TDMAT at 180 °C / B3LYP-D3(BJ) energies with OrbMol vibrations in transition-state theory / log10 of the selectivity for oxide 8.64